Computed values

crystal & space group & case & theory & remark & change in the fault energy per 1% of sites (estimated for a dilute random solution) [mJ/m²] \\
\hline
Cu & Fm-3m, cubic & Y on Cu's site at the coherent twin boundary on (111) & r²SCAN & this method missed its lab check & -1.4 \\